Computed values

Formula & Symmetry & Functional & Result \\
\hline
SnNpCl₆ & #148 & r²SCAN+U & electrons per atom (filled shells, Np 6d) 2.1; electrons per atom (filled shells, Np 5f) 3.8; band centre from the valence band top (filled shells, Np 5f) -1.51 eV; electrons per atom (filled shells, Sn 5s) 1.9; band centre from the valence band top (filled shells, Sn 5s) -4.43 eV; electrons per atom (filled shells, Sn 5p) 1.2 \\
Pd₃Mg₂As & #166 & r2SCAN meta-GGA & nearest neighbours (Pd–As) 2.49 Å; nearest neighbours (Mg–Pd) 2.85 Å \\
YPd2GeSi & P4/nmm & r2SCAN meta-GGA & mean Bader basin volume (Y) 15.6 Å³; mean Bader basin volume (Pd) 20.3 Å³; mean Bader basin volume (Ge) 17.4 Å³; mean Bader basin volume (Si) 15.0 Å³ \\
Sc₈C₂O & #12 & r2SCAN meta-GGA & mean Bader basin volume (Sc) 17.5 Å³; mean Bader basin volume (C) 19.3 Å³; mean Bader basin volume (O) 14.1 Å³ \\